Nb4Fe2N(100) (Fd-3m, no. 227), terminated by half a plane of Nb, with Nb beneath; r2SCAN; on-site magnetic moment μ of the outermost Fe atoms: 2.69 μB
La3Pt4Ga4(100) (Immm, no. 71), La3Pt4Ga4-terminated, with La3Pt4Ga4 beneath; r2SCAN; tensile surface stress τ averaged over in-plane directions: 1.7 N/m
Sc6C2NS3 (C2/m), (001) surface, ending in half a plane of S over 3 Sc; r2SCAN; work function Φ: 5.16 eV
cubic SrHfO3 (Pm-3m), (100) surface, ending in HfO2 over SrO, from the bulk band edges; r2SCAN; electron affinity χ: 0.87 eV